* Ag8Al (I4/mmm), (001) surface, 6.1 Å film: DFT-PBEsol vacuum work function 4.47 eV
* AlInB4SbAs5 (Cm): DFT-PBEsol ρ 5.332 g/cm³, avg. NN distance rNN 2.167 Å, a-axis lattice constant 13.45 Å, unit cell dimension b 3.554 Å, c 9.209 Å, β (conventional cell) 105.3 degrees
* Cu2O (Pn-3m), Be substituting for Cu, 12.5% Be: DFT-HSE06 theoretical energy of the lowest unoccupied state relative to the highest occupied state 0.000 eV
* Sr2PdAg (P21/m), neutral palladium-site vacancy (VPd), 32-atom cell, μi = μi(pure element): SevenNet-0 (machine-learned potential) energy of formation 1.09 eV
* Ta2WMoSe8 (P1): OFR2 (remark: doubtful: the cells may differ in a second way, such as a distortion that only some of them made, so their differences needn't come from the stated change) electronic DOS in a window of about ±0.4 eV centered on the Fermi energy 0.496 states/eV per atom
* KAuI4 (P21/c): DFT-PBEsol theoretical largest eigenvalue gap in the neighborhood of the Fermi level 1.593 eV, theoretical energy of the lowest unoccupied state relative to the highest occupied state 0.183 eV
* half-Heusler NiMnSb (F-43m), neutral antimony-site vacancy (VSb), 24-atom cell, μi = μi(pure element): DFT-r2SCAN energy of formation 4.09 eV
* Zn3Mo2O9 (P21/m), iron on the molybdenum site (FeMo) (site 2 of 2), 1/4 substitution: DFT (LDA) cell spin magnetic moment 2 μB, maximum site-projected spin moment 1.322 μB
* Mo3Co3Al2 (10-10) surface (R32), 4.0 Å thick: DFT-r2SCAN electronic DOS in a window of about ±0.2 eV centered on the Fermi energy 1.096 states/eV per atom
* Ti2RuRh (Fm-3m), (110) surface, 8.6 Å film: DFT-PBEsol theoretical Eg 0.00 eV
* P2-NaCoO2 (P63/mmc): DFT-HSE06 atomic volume 9.3 Å³/atom
* Hf4NiGe (I422): PET-OMat-S (machine-learned potential) lowest zone-center optical phonon frequency (negative if imaginary) 65.11 cm⁻¹
* SrVCoP2 (I-4m2), (100) surface, 3.8 Å film: WC net spin moment 0.48 μB/atom
* MgHf2Ni2, (100) film, about 7 Å thick (on the ordered crystal's own axes): HISS vacuum work function 4.07 eV
* Pd5SnTe2 (Fmmm): rev-vdW-DF2 atomic volume 19.9 Å³/atom
* Mg12In3Ga (P4/mmm), zinc on the magnesium site (ZnMg) (site 4 of 5), 1/48 substitution: optB88-vdW electronic DOS in a window of about ±0.4 eV centered on the Fermi energy 0.353 states/eV per atom